Calculated properties

When hexagonal intermetallic LaZn2 (space group P6/mmm) ([1-100], [0001] shear strain component = +0.75%) is calculated with DFT-r2SCAN, the computed band gap is 0.0 eV.

When orthorhombic titanium niobium vanadium selenide Ti2NbVSe8 (space group Pmmm) is calculated with DFT-PBEsol, the density of states N(E) averaged over approximately E_F ± 0.4 eV is 0.556 states/eV per atom, the spin polarization P close to the Fermi level is 29.90 % and the maximum local spin moment is 1.077 μ_B.

When MgGa2C2 (space group P-6m2) is calculated with DFT-PBE, the E_f is 0.8 eV/atom.

When rhombohedral lead zinc selenide Pb3ZnSe4 (space group R-3m) (under an applied pressure of 6 GPa) is calculated with DFT-PBEsol (remark: doubtful), the density of states N(E) averaged over approximately E_F ± 0.2 eV is 0.041 states/eV per atom.

When monoclinic zirconium titanium molybdenum silicide ZrTi3Mo4Si8 (space group C2) is calculated with DFT-r2SCAN, the density of states N(E) averaged over approximately E_F ± 0.4 eV is 0.536 states/eV per atom.

When orthorhombic hafnium zirconium arsenide HfZrAs4 (space group Pmn21) ((100) in-plane biaxial strain of +3%, no out-of-plane cell relaxation) is calculated with MACE-MPA-0 (machine-learned potential), the total energy per atom referenced to zero strain is 23.73 meV atom⁻¹ and the mean in-plane stress σ_∥ (positive = tensile) is 6.200 GPa.

We ran DFT-PBEsol on hexagonal strontium tin selenide SrSnSe3 (space group P63/mmc) and found that its E_f is -0.8 eV/atom.

We ran DFT-PBEsol on kesterite copper zinc tin sulphide (uniaxial [001] strain of -3%, laterally clamped) and found that its computed band gap is 0.2 eV.

We ran DFT (LDA) on trigonal GeGa4Te7 (space group P-3m1) and found that its computed band gap is 0.0 eV.

In the lab, FeSe2 (Pnnm) shows a bulk modulus of 114.1 GPa (marcasite type (ferroselite), single crystal, 298 K, third-order Birch-Murnaghan fit, pressure derivative fixed at 4.6, X-ray diffraction under pressure). We ran PET-OMAD-S (machine-learned potential) on marcasite-type iron diselenide (space group Pnnm) and found that its incompressibility is 127 GPa.

We ran DFT-PBEsol on a sheet of WSSe (-1.5% biaxial strain in its plane) (remark: doubtful) and found that its electron affinity (EA) is 4.0 eV.

When Sb4S3Te3 (space group C2/m) is calculated with PBE+D3(BJ), the E_f is -0.2 eV/atom.

When rhombohedral BiSbSe3 (space group R3m) (-1% [11-20] uniaxial strain) is calculated with MACE-MPA-0+D3(BJ) (machine-learned potential), the atomic volume is 27 Å^3/atom.

When cubic disodium telluride (space group Fm-3m) (uniaxial [111] strain of +2.4%, laterally clamped) is calculated with MACE-MPA-0+D3(BJ) (machine-learned potential), the total energy per atom referenced to zero strain is 2.146 meV atom⁻¹ and the σ_uniaxial (tensile > 0) is 0.925 GPa.

When monoclinic Cd4Zn2Se3Te3 (space group Cm) (-2.4% [010] uniaxial strain) is calculated with Stillinger-Weber (force field), the total energy per atom referenced to zero strain is 3.148 meV atom⁻¹ and the σ_uniaxial (tensile > 0) is -1.446 GPa.

When In2AlP2As (space group P3m1) is calculated with PBE+D4, the electron effective mass m* is 0.08 m_0.